LDA predicts that Sr2IrNi (R3m, No. 160) (remark: doubtful: it includes the strain energy of another functional's geometry) has an E_f of -0.11 eV/atom. PBEsol predicts that SrMoS4 (I41/amd, No. 141) has an E_f of -0.96 eV/atom. OFR2 gives TaMnPd6 (P4/mmm, No. 123) an E_f of -0.43 eV/atom. AM05 predicts that La2Pt4InPb3 (P-4m2, No. 115) (remark: doubtful: it includes the strain energy of another functional's geometry) has an E_f of -0.54 eV/atom. HSE06 gives MoTiGaC (P-3m1, No. 164) (remark: doubtful: it includes the strain energy of another functional's geometry) an E_f of -0.56 eV/atom. PET-MAD-S 1.6 (machine-learned potential) predicts that PbSe (Pm-3m, No. 221) has an E_f of -0.42 eV/atom. When PbSe (Fm-3m) is measured, the formation enthalpy is -102.9 kJ/mol (298 K). SCAN+rVV10 gives MgCoAgIn (P-42m, No. 111) (remark: doubtful: it includes the strain energy of another functional's geometry) an E_f of -0.10 eV/atom. PET-OMat-S (machine-learned potential) predicts that Ni8Sb2P (C2/m, No. 12) has an E_f of -0.22 eV/atom. SevenNet-l3i5 (machine-learned potential) predicts that V6NiPd (Pm-3, No. 200) has an E_f of -0.13 eV/atom. PET-OMat-S (machine-learned potential) gives Cd2ScPd3 (P4/mmm, No. 123) an E_f of -0.61 eV/atom. rev-vdW-DF2 predicts that Rh2GeAs (Pmc21, No. 26) (remark: doubtful: it includes the strain energy of another functional's geometry) has an E_f of -0.54 eV/atom. OFR2 predicts that Nb4GaC3 (P63/mmc) (remark: doubtful: it includes the strain energy of another functional's geometry) has an E_f of -0.70 eV/atom. SevenNet-l3i5 (machine-learned potential) predicts that Al2CsAgO4 (P-6m2) has an E_f of -1.80 eV/atom. r2SCAN gives CsCuSe (P63/mmc, No. 194) an E_f of -0.78 eV/atom. PBEsol gives MoZr2N (Immm, No. 71) an E_f of -0.76 eV/atom. r2SCAN-L gives Ba6AlPbSb (P-6, No. 174) (remark: doubtful: it includes the strain energy of another functional's geometry) an E_f of -0.61 eV/atom. PBEsol gives ZnSnAs2 (Ama2, No. 40) an E_f of -0.13 eV/atom. Experiment gives ZnSnAs2 (I-42d) a formation enthalpy of -58.6 kJ/mol. MACE-MPA-0 (machine-learned potential) predicts that Ti4NbW3Cu4 (P-1, No. 2) has an E_f of -0.11 eV/atom. MACE-MPA-0 (machine-learned potential) gives UNiAs2 (P4/nmm) (remark: not the ground state) an E_f of -0.60 eV/atom. SevenNet-l3i5 (machine-learned potential) predicts that Hf6ZrTiAs2 (P4/mmm) has an E_f of 0.18 eV/atom. SevenNet-l3i5 (machine-learned potential) predicts that UPO (P4/nmm) has an E_f of -1.81 eV/atom. r2SCAN predicts that Nb2WSiGe5 (C2, No. 5) has an E_f of -0.19 eV/atom. MACE-MPA-0 (machine-learned potential) gives NaYbO2 (R-3m) an E_f of -2.16 eV/atom. revTPSS predicts that Co2NbGe2 (P4/mbm, No. 127) (remark: doubtful: it includes the strain energy of another functional's geometry) has an E_f of -0.28 eV/atom. RPA@r2SCAN predicts that wurtzite HgS (remark: doubtful: it includes the strain energy of another functional's geometry) has an E_f of -0.24 eV/atom. As measured, HgS (phase not stated) has a formation enthalpy of -58.16 kJ/mol, or -0.3014 eV/atom (298 K). r2SCAN gives Cu2PdAuSn2 (P4/nmm, No. 129) an E_f of -0.14 eV/atom. LDA predicts that Y3Cr5O12 (Ia-3d, No. 230) (remark: doubtful: it includes the strain energy of another functional's geometry) has an E_f of -2.86 eV/atom. PBE+U predicts that Mn2VO5 (C2/c, No. 15) has an E_f of -2.12 eV/atom. PBEsol gives TcPdO4 (P21/c, No. 14) (remark: doubtful: a missing or small moment may come from starting with too little spin, or none) an E_f of -1.09 eV/atom. revTPSS gives Al2TeS (P4/mmm, No. 123) (remark: doubtful: it includes the strain energy of another functional's geometry) an E_f of -0.25 eV/atom. PET-OMat-S (machine-learned potential) gives Ti2NbSn (P42/mmc, No. 131) an E_f of -0.25 eV/atom. r2SCAN+D3(BJ) gives TiS5 (Cmcm, No. 63) an E_f of -0.75 eV/atom.